Q: What does RPBE on rescaled rev-vdW-DF2 geometries give for S at a subsurface interstitial site of Si-terminated Mo3Si(110) (1.5 S/nm², most stable site at a depth of 2.15–4.3 Å) (remark: the same calculation in rev-vdW-DF2 missed its lab check on pure metals; metastable, as a structure with a displaced host atom lies over 1 eV lower)?
A: The E_abs (S reference: H2S(g) − H2(g), exothermic if < 0) is 4.72 eV and the energy relative to adsorbed S is 6.10 eV.